Task: estimate the r2SCAN+rVV10 result for the band of the wag of NH2 bonded to Mo (one mode per cell) at the reacting site after the step O-MoOCl3* + NH3 → O-MoOCl2(NH2)* + HCl (earlier: MoOCl4 binds at O-H and loses Cl as HCl) on (101) surface of α-cristobalite SiO2 with 4.9 Q³ silanols/nm² (1.6 nm² cell) (remark: such values missed their lab check in r2SCAN+rVV10; the product may have lower forms).
Answer: harmonic wavenumber 845 cm-1